DFT results

DFT-PBE gives Ge3Ni4Si (space group No. 6) ((001) in-plane biaxial strain of +1%) a d_max from Ge to its first coordination shell of 2.871 Å and a strain along the (001) plane normal of -0.960 %.
DFT-PBEsol predicts that Al2Ca (space group No. 139) has a bulk modulus of 43 GPa. When Al2Ca (Fd-3m) is measured, the bulk modulus is 47 GPa.